Calculated properties

La4HfZr2O12 (R-3)
functional: PBEsol
mh* (harmonic average over directions): 1.082 m₀